[DFT (r2SCAN)] interstitial N at the (110) twin boundary in MnP-type NiSi, 1.47 solute atoms per nm² (remark: not checked against measurements): segregation energy from the same sort of site in bulk NiSi (negative if bound) at the most stable site = -0.49 eV